First-principles data

compound; symmetry; theory; Abbe number
C14H11ClF3N; P-1; r2SCAN+rVV10 shifted to the HSE06 gap; 7.8
C12H11N3OS; P-1; r2SCAN+rVV10 shifted to the HSE06 gap; 6.9
C8H10O4; P-1; r2SCAN+rVV10 shifted to the HSE06 gap; 11
C10H5F3N4S; P-1; r2SCAN+rVV10 shifted to the HSE06 gap; 9.6
Li5VO(PO4)2; Ibam; r2SCAN+U shifted to the HSE06 gap; 9.2
C4H12N6O4S2; C2/c; r2SCAN+rVV10 shifted to the HSE06 gap; 8.4
CsSnICl2; P2_1/m; r2SCAN+rVV10 shifted to the HSE06 gap; 7.3
C28H24N2S2; P-1; r2SCAN+rVV10 shifted to the HSE06 gap; 5.7
C16H6F4N4; P2_1/c; r2SCAN+rVV10 shifted to the HSE06 gap; 11
RbNiH3; P6_3/mmc; r2SCAN shifted to the HSE06 gap; 5.0
C14H12F3NO4; P-1; r2SCAN+rVV10 shifted to the HSE06 gap; 9.3
KCl2; C2/m; r2SCAN+rVV10 shifted to the HSE06 gap; 11